Calculated properties

compound  system  functional  remark  E_des [eV]
otherwise unpassivated GaSb(110) surface  reaction In(CH3)2* → InCH3* + CH3(g) (desorption of a radical) at a surface Sb atom, 1.58 nm² cell  RPBE//r²SCAN+rVV10  not checked against measurements  1.40
otherwise clean GaP(001)-2×4 with mixed dimers  reaction C2H5* → C2H5(g) (desorption of a radical) at a surface Ga atom, a neighbouring P bears nothing, 2.36 nm² cell  HSE06-D3(BJ)//r²SCAN+rVV10  not checked against measurements  1.21